Formula, System, Functional, Remark, Activation energy offset from nickel self-diffusion by vacancy hopping (migration energy difference minus vacancy binding energy) [eV]
amorphous Ni60Nb40 with one Ni atom replaced by Ga, avg. over sites, r²SCAN, this method missed its lab check; a learned potential made the glass; only 2 sites gave a value; sites were chosen for an easy hop of the host's atom, -0.34